DFT results

Calculations on w-BN (P63mc) (compare: structure) with PBEsol against the same structure relaxed again yield an energy in PBEsol above the lower structure in its try's report of -12 meV per atom.